With r²SCAN, we obtain for B on Al's site next to Li on Al's site in wurtzite AlN (P63mc) (in its lowest form at each charge) (remark: not checked against measurements) an acceptor level (-1/0) above Ev of 0.75 eV, a linear pressure coefficient of ε(0/-1) − E_VBM of 1 meV/GPa and a ∂(E_CBM − ε(0/-1))/∂P of 41 meV/GPa.

Calculations on a scandium-on-silicon substitution in 4H-carborundum (P63mc) (most stable geometry for each charge state) with DD-r2SCAN (remark: not checked against measurements) yield an acceptor level (-1/0) above Ev of 0.66 eV, a linear pressure coefficient of ε(0/-1) − E_VBM of 4 meV/GPa and a ∂(E_CBM − ε(0/-1))/∂P of -1 meV/GPa. As measured, SiC (phase not stated) has a defect level above the valence band of 0.5 eV (for Sc, acceptor, thermal activation energy at low concentration).